DFT results

When gaseous FeO2 (name: iron dioxide) is calculated with r2SCAN-D4//ωB97X-D3(BJ) (remark: the triplet is spin-contaminated, so the true gap may differ much; a ground state's spin is unsure), the electronic energy of the triplet relative to the quintet is 0.12 eV.
We ran B2GP-PLYP-D3(BJ)//ωB97X-D3(BJ) on gaseous Mo(allyl)(CO)⁺ (quintet, cation of: (allyl)(carbonyl)molybdenum) (remark: a ground state's spin is unsure) and found that its electronic energy of the triplet relative to the quintet is -0.03 eV.